First-principles data

When a Te dopant on an O site (TeO) in m-hafnium dioxide (4-coordinate O site, mean O–Hf bond length 2.20 Å, spin-only moments 0 μB (charge +4) and 1 μB (charge +3)) is calculated with DFT-r2SCAN (remark: it has rearranged away from the named sites; one charge is never the lowest (negative U); an unsure charge correction; such values missed their lab check), the structural relaxation energy of the q = +4 state from the atomic positions of the q = +3 state is 1.47 eV, the Huang–Rhys factor S for relaxation in charge state +4 from the geometry of charge state +3 is 43, the 1D effective phonon energy ħΩ, charge +4, +4/+3 CCD is 30 meV, the structural relaxation energy of the q = +3 state from the atomic positions of the q = +4 state is 1.37 eV, the Huang–Rhys factor S for relaxation in charge state +3 from the geometry of charge state +4 is 48 and the 1D effective phonon energy ħΩ, charge +3, +4/+3 CCD is 24 meV. We ran DFT-r2SCAN on an interstitial H atom (H(i)) in alpha-quartz silicon dioxide (P3221) (net spin moment: 1 μB for charge 0, 0 μB for charge -1) (remark: one charge is never the lowest (negative U); such values missed their lab check) and found that its structural relaxation energy of the q = 0 state from the atomic positions of the q = -1 state is 2.42 eV, its Huang–Rhys factor S for relaxation in charge state 0 from the geometry of charge state -1 is 66, its 1D effective phonon energy ħΩ, charge 0, 0/-1 CCD is 33 meV, its structural relaxation energy of the q = -1 state from the atomic positions of the q = 0 state is 2.61 eV, its Huang–Rhys factor S for relaxation in charge state -1 from the geometry of charge state 0 is 39 and its 1D effective phonon energy ħΩ, charge -1, 0/-1 CCD is 63 meV. We ran DFT-r2SCAN on a substitutional Te atom (TeSi) in elemental silicon (Si) (net spin moment: 1 μB for charge +1, 0 μB for charge 0) (remark: such values missed their lab check) and found that its structural relaxation energy of the q = +1 state from the atomic positions of the q = 0 state is 0.01 eV, its Huang–Rhys factor S for relaxation in charge state +1 from the geometry of charge state 0 is 0.34, its 1D effective phonon energy ħΩ, charge +1, +1/0 CCD is 36 meV, its structural relaxation energy of the q = 0 state from the atomic positions of the q = +1 state is 0.01 eV, its Huang–Rhys factor S for relaxation in charge state 0 from the geometry of charge state +1 is 0.33 and its 1D effective phonon energy ħΩ, charge 0, +1/0 CCD is 35 meV. We ran DD-r²SCAN on an interstitial vanadium atom in germanium (Ge) (net spin moment: 3 μB for charge +2, 4 μB for charge +1) (remark: such values missed their lab check) and found that its structural relaxation energy of the q = +2 state from the atomic positions of the q = +1 state is 0.01 eV, its Huang–Rhys factor S for relaxation in charge state +2 from the geometry of charge state +1 is 0.89, its 1D effective phonon energy ħΩ, charge +2, +2/+1 CCD is 17 meV, its structural relaxation energy of the q = +1 state from the atomic positions of the q = +2 state is 0.01 eV, its Huang–Rhys factor S for relaxation in charge state +1 from the geometry of charge state +2 is 0.86 and its 1D effective phonon energy ħΩ, charge +1, +2/+1 CCD is 17 meV. We ran HISS on a Mn dopant on a Ga site next to a Ga-site vacancy (MnGa–VGa) in gallium(III) nitride (GaN) (net spin moment: 3 μB for charge -2, 4 μB for charge -3) (remark: a lower electronic state was found; such values missed their lab check) and found that its structural relaxation energy of the q = -2 state from the atomic positions of the q = -3 state is 0.67 eV, its Huang–Rhys factor S for relaxation in charge state -2 from the geometry of charge state -3 is 13, its 1D effective phonon energy ħΩ, charge -2, -2/-3 CCD is 48 meV, its structural relaxation energy of the q = -3 state from the atomic positions of the q = -2 state is 0.68 eV, its Huang–Rhys factor S for relaxation in charge state -3 from the geometry of charge state -2 is 13 and its 1D effective phonon energy ħΩ, charge -3, -2/-3 CCD is 46 meV. When Te on O's site in monoclinic ZrO2 (P21/c) (on the O site with 4 Zr neighbours at a mean 2.21 Å, net spin 1 μB at charge +5 and 0 μB at charge +4, in a metastable form at charge +4) is calculated with DFT-r2SCAN (remark: it has rearranged away from the named sites; one charge is never the lowest (negative U); an unsure charge correction; such values missed their lab check), the structural relaxation energy of the q = +5 state from the atomic positions of the q = +4 state is 0.77 eV, the Huang–Rhys factor S for relaxation in charge state +5 from the geometry of charge state +4 is 22, the 1D effective phonon energy ħΩ, charge +5, +5/+4 CCD is 26 meV, the structural relaxation energy of the q = +4 state from the atomic positions of the q = +5 state is 0.83 eV, the Huang–Rhys factor S for relaxation in charge state +4 from the geometry of charge state +5 is 23 and the 1D effective phonon energy ħΩ, charge +4, +5/+4 CCD is 27 meV. When a Re dopant on a Si site (ReSi) in β-trisilicon tetranitride (P63/m) (net spin moment: 1 μB for charge -2, 0 μB for charge -3) is calculated with HISS (remark: one charge is never the lowest (negative U); such values missed their lab check), the structural relaxation energy of the q = -2 state from the atomic positions of the q = -3 state is 1.04 eV, the Huang–Rhys factor S for relaxation in charge state -2 from the geometry of charge state -3 is 27, the 1D effective phonon energy ħΩ, charge -2, -2/-3 CCD is 32 meV, the structural relaxation energy of the q = -3 state from the atomic positions of the q = -2 state is 0.84 eV, the Huang–Rhys factor S for relaxation in charge state -3 from the geometry of charge state -2 is 23 and the 1D effective phonon energy ħΩ, charge -3, -2/-3 CCD is 30 meV. When an interstitial Co atom (Co(i)) in alpha-aluminium oxide (R-3c) (net spin moment: 2 μB for charge +1, 1 μB for charge 0) is calculated with DFT-HSE06 (remark: one charge is never the lowest (negative U); such values missed their lab check), the structural relaxation energy of the q = +1 state from the atomic positions of the q = 0 state is 2.62 eV, the Huang–Rhys factor S for relaxation in charge state +1 from the geometry of charge state 0 is 70, the 1D effective phonon energy ħΩ, charge +1, +1/0 CCD is 34 meV, the 1D effective phonon energy ħΩ, charge 0, +1/0 CCD is 29 meV and the PL band width W(0 K) for hole capture by the 0 state is 0.72 eV. When a Li dopant on a Zn site (LiZn) in zinc(II) oxide (ZnO) (net spin moment: 1 μB for charge 0, 0 μB for charge -1) is calculated with DFT-HSE06 (remark: this level is far from its measurements; from an extrapolated curve; such values missed their lab check), the structural relaxation energy of the q = 0 state from the atomic positions of the q = -1 state is 0.44 eV and the Huang–Rhys factor S for relaxation in charge state 0 from the geometry of charge state -1 is 14. We ran DFT-HSE06 on an In-site vacancy (VIn) in bixbyite indium sesquioxide (6-coordinate In site, mean In–O bond length 2.19 Å, spin-only moments 0 μB (charge -1) and 1 μB (charge -2), charge -1 in a higher-lying local minimum) (remark: one charge is never the lowest (negative U); a lower electronic state was found; such values missed their lab check) and found that its structural relaxation energy of the q = -1 state from the atomic positions of the q = -2 state is 0.48 eV, its Huang–Rhys factor S for relaxation in charge state -1 from the geometry of charge state -2 is 15, its 1D effective phonon energy ħΩ, charge -1, -1/-2 CCD is 21 meV, its structural relaxation energy of the q = -2 state from the atomic positions of the q = -1 state is 0.58 eV, its Huang–Rhys factor S for relaxation in charge state -2 from the geometry of charge state -1 is 16 and its 1D effective phonon energy ħΩ, charge -2, -1/-2 CCD is 29 meV. We ran DD-r²SCAN on interstitial Ga (Ga(i)) in indium gallium zinc oxide (InGaZnO4) (P2/m) (ordered-cation model, N↑ − N↓ equivalent to 0 μB at q = +3 and 1 μB at q = +2, q = +3 not in its lowest-energy configuration but a metastable one) (remark: the same atoms are lower as another defect; one charge is never the lowest (negative U); from an extrapolated curve; such values missed their lab check) and found that its structural relaxation energy of the q = +2 state from the atomic positions of the q = +3 state is 1.00 eV and its Huang–Rhys factor S for relaxation in charge state +2 from the geometry of charge state +3 is 25. We ran DFT-r2SCAN on an As dopant on a Si site next to a C-site vacancy (AsSi–VC) in 4H-carborundum (P63mc) (on the hexagonal C and hexagonal Si sites, net moment 0 μB at charge +1 and 1 μB at charge 0) (remark: such values missed their lab check) and found that its structural relaxation energy of the q = +1 state from the atomic positions of the q = 0 state is 0.52 eV, its Huang–Rhys factor S for relaxation in charge state +1 from the geometry of charge state 0 is 13, its 1D effective phonon energy ħΩ, charge +1, +1/0 CCD is 34 meV, its structural relaxation energy of the q = 0 state from the atomic positions of the q = +1 state is 0.55 eV, its Huang–Rhys factor S for relaxation in charge state 0 from the geometry of charge state +1 is 13 and its 1D effective phonon energy ħΩ, charge 0, +1/0 CCD is 37 meV.